First-principles data

| Compound | Symmetry | Method | Magnitude of the Co quadrupole coupling constant [MHz] | Highest NQR transition frequency for Co [MHz] | Electric field gradient Vzz at As [×10²¹ V/m²] | Asymmetry parameter η of the As EFG tensor | Magnitude of the As quadrupole coupling constant [MHz] | Highest NQR transition frequency for As [MHz] |
|---|---|---|---|---|---|---|---|---|
| RbCo2As2 | I4/mmm | DFT (r2SCAN) | 13.3 | 2.85 | -4.31 | 0.00 | 32.4 | 16.2 |